## C49-TiSi2 on an AlGaSb2(110) substrate
r2SCAN with HSE06 band edges results
remark: this method failed a lab check: a barrier's change between two contacts on one III–V crystal; this method failed a lab check: a barrier's change between two nitrides or other such compounds on Si or Ge
electron barrier: 0.416 eV
hole barrier: 0.432 eV

## molybdenum(100)/boron(01-12) junction
r2SCAN+rVV10 results
remark: this method failed a lab check: work of separation
work of separation: 4.87 J/m²

## LiGa(100)/Cu2CdSiTe4(001) interface
r2SCAN+rVV10 with HSE06 band edges results
remark: this method failed a lab check: a barrier's change between two metals on one substrate
electron barrier: 0.447 eV
hole barrier: 0.693 eV

## BaCu2O2(100)/manganese(II) fluoride (101) heterojunction
r2SCAN+rVV10 with HSE06 band edges results
valence offset (film less substrate): 1.21 eV
conduction offset (film less substrate): -1.03 eV

## titanium digermanide on an AlGaSb2(001) substrate
r2SCAN with HSE06 band edges results
remark: this method failed a lab check: a barrier's change between two contacts on one III–V crystal; this method failed a lab check: a barrier's change between two nitrides or other such compounds on Si or Ge
electron barrier: 0.430 eV
hole barrier: 0.418 eV

## AuSn4(010)/Bi2OS2(001) junction
r2SCAN+rVV10 results
remark: this method failed a lab check: work of separation
work of separation: 0.418 J/m²

## hafnium trisulfide/zirconium triselenide van der Waals heterostructure
r2SCAN+rVV10 results
binding energy: 16.1 meV/Å²
spacing: 3.49 Å
interface dipole: 5e-05 eV

## Zn0.0625Cd0.9375Te/In0.5Al0.5Sb on Zn0.0625Cd0.9375Te(110)
HSE06+SOC results
remark: this method failed a lab check: barrier for electrons
electron barrier from the first layer into the second: -0.0561 eV

## barium peroxide (001)/barium magnesium tungstate (100) junction
r2SCAN+rVV10 results
work of separation: 0.583 J/m²
shortest distance across: 2.25 Å
interface dipole: -0.616 eV

## tin dioxide (101)/hexagonal copper aluminum oxide (11-20) heterojunction
r2SCAN+rVV10 with HSE06 band edges results
valence offset (film less substrate): -1.85 eV
conduction offset (film less substrate): -2.50 eV

## sodium on a gallium arsenide (110) substrate
r2SCAN with HSE06 band edges results
remark: this method failed a lab check: a barrier's change between two contacts on one III–V crystal; this method failed a lab check: a barrier's change between two nitrides or other such compounds on Si or Ge
electron barrier: 0.592 eV
hole barrier: 0.633 eV

## molybdenum disilicide (001)/hexagonal molybdenum disulfide (0001) junction
r2SCAN+rVV10 results
shortest distance across: 2.62 Å
interface dipole: -0.330 eV

## 1T'-MoTe2(001)/YCu5(10-10) junction
r2SCAN+rVV10 results
work of separation: 1.55 J/m²
shortest distance across: 2.51 Å
contact potential: 1.29 eV

## Zr3Al3C5(0001)/disilicon dinitride oxide (010) interface
r2SCAN+rVV10 with HSE06 band edges results
remark: this method failed a lab check: a barrier's change between two metals on one substrate
electron barrier: 4.18 eV
hole barrier: 2.47 eV

## Bi(0001) on La2SiO5(100) (X1 oxyorthosilicate structure)
r2SCAN+rVV10 results
remark: this method failed a lab check: a work of adhesion's change between two substrates
work of separation: 0.430 J/m²
work of adhesion (at most twice the metal's surface energy): 0.425 J/m²
contact angle: 68.5 degrees

## calcium pyrotantalate (100)/tantalum oxynitride (100) heterojunction
r2SCAN+rVV10 with HSE06 band edges results
valence offset (film less substrate): 1.47 eV
conduction offset (film less substrate): 2.10 eV